Computed values

DFT (r2SCAN) run on Sc₂Pt₃Zn (No. 164) finished: computed bandgap energy = 0.00 eV
DFT-PBE run on YAuH₂ (No. 187) finished: computed bandgap energy = 0.00 eV
hybrid DFT (HSE06) run on NaCaBi (Pnma) finished: computed bandgap energy = 0.87 eV
DD-r2SCANH run on Li₄BeN₂ (No. 166) finished: computed bandgap energy = 3.97 eV